[GGA-PBEsol] interstitial N at the coincidence interface of B20 CoSi(001) with N-terminated TiN(111), A = 1.15 nm² per solute, coincidence lattice of 6:15 surface meshes, azimuthal rotation 0°, TiN strained by 1.5% and -2.4% (remark: not checked against measurements; an idealized interface, with no sites tried inside the TiN; the interface was relaxed in a higher electronic state): energy of the solute at its most stable segregation site minus that at an interstitial site in bulk CoSi = -2.78 eV